First-principles data

When Zn on Al's site next to interstitial H in α-Al2O3 in R-3c (charge +1, spin 1/2, about C1 symmetry, nucleus: Al with 6 O at 1.83 to 2.11 Å, 1.98 Å from the atom with the most spin) is calculated with DFT-HSE06 (remark: the isotropic part lacks core polarization), the ²⁷Al isotropic hyperfine coupling constant is -12.5 MHz and the ²⁷Al anisotropic hyperfine constant b (A∥ = a + 2b) is 0.88 MHz.
We ran optB86b-vdW on a bilayer of GaSe-type GaInSe2 (Se-Ga-In-Se from the bottom) on GaSe-type GaInSe2 (Se-In-Ga-Se from the bottom) in AbbA CbbC stacking (stacking listed bottom to top, anions in uppercase) (remark: not checked against measurements; sensitive to the choice of valence shells) and found that its energy vs. the AbbA BaaB stacking is -9.19 meV per unit cell and its perpendicular distance between facing atomic planes of neighbouring layers is 3.066 Å.
When cyclo[CCCHCH(O)CHCH]_ad + O_ad → cyclo[CCCHCCH(O)CH]_ad + OH_ad on the (100) surface of Ir is calculated with harmonic transition-state theory on RPBE//rev-vdW-DF2, the log10 of the forward rate coefficient in s⁻¹ per surface site at 200 °C, for unit coverages of the reactants is -3.4, the log10 of the forward rate coefficient in s⁻¹ per surface site at 300 °C, for unit coverages of the reactants is -0.6, the log10 of the forward rate coefficient in s⁻¹ per surface site at 400 °C, for unit coverages of the reactants is 1.5 and the base-10 logarithm of the per-site reverse rate constant in s⁻¹ at 300 °C and unit coverages is 7.5.
When solid Ga(C14H23N2O2)(Me)2 (C14H23N2O2 has SMILES CC(C1=NC(C(C)C)CO1)=C1[N-]C(C(C)C)CO1) (molecular crystal, space group P212121, 8 formula units per primitive cell, hypothetical packing copied from the Al analogue) is calculated with rev-vdW-DF2 (remark: this method missed its lab check on differences between like compounds; this functional's sublimation energies depend on the pseudopotentials), the static-lattice sublimation energy is 118.2 kJ/mol, the molar enthalpy of sublimation at T = 298 K, taken as the electronic sublimation energy minus 2RT is 113.2 kJ/mol, the static sublimation energy without molecular relaxation is 121.9 kJ/mol and the energy change on relaxing an isolated molecule from its crystal geometry is -3.7 kJ/mol.
When the band of the antisymmetric deformation of CH3 bonded to Al (4 modes per cell) at the reacting site after the step Si-H* + AlMe3 → Si-AlMe2* + CH4 on H-terminated Si(100)-(2×1) (one H per dimer atom) (1.2 nm² supercell) is calculated with r2SCAN+rVV10 (remark: not checked against measurements; the product may have lower forms), the infrared intensity I⊥ (per cell, field perpendicular to the surface plane) is 4.1 km/mol.
When atomic F adsorbed on Al/Cu-terminated θ-CuAl2(101) is calculated with RPBE//rev-vdW-DF2 (remark: the same calculation in rev-vdW-DF2 missed its lab check), the energy of adsorption (negative = exothermic) is -5.03 eV and the formation energy with HF(g) and H₂(g) as reference states is -1.34 eV.
We ran r2SCAN molecular dynamics on the recoil ejection of OH from the surface of fluorinated monoclinic HfO2(001), with 7.6 bridging F per nm², then modified (added HF: 0.9 per nm²) (T = 0 K, supercell area 1.06 nm², one trajectory following a 7.634 eV outward normal recoil of the whole OH species, with its O atom 0.96 Å deeper than the topmost atom and 2 O–Hf bonds to the surface) and found that its upward displacement of the OH after 5.96 fs is 0.54 Å, its upward displacement of the OH after 12.97 fs is 1.06 Å, its upward displacement of the OH after 21.56 fs is 1.55 Å, its upward displacement of the OH after 33.56 fs is 2.06 Å, its upward displacement of the OH after 46.82 fs is 2.52 Å and its upward displacement of the OH after 63.74 fs is 3.01 Å.
We ran HSE06 on r2SCAN geometries on an O atom (bonded to 3 In; to 3 In and 1 Ga without the defect; 1.91 Å from the defect) at an O vacancy holding one H (charge +1; as H on metal; the missing O was bonded to 2 In and 2 Ga; nearest metals In at 1.9 Å, Ga at 2.0 Å, In at 2.1 Å, Ga at 2.9 Å and Ga at 3.6 Å) in amorphous indium-gallium oxide (2:1 In:Ga) (remark: such values missed their lab check; a learned potential made the glass; includes a lasting rearrangement of the glass; the sign means little, as η is near 1) and found that its ¹⁷O quadrupole coupling C_Q (eQV_zz/h) is 4.59 MHz.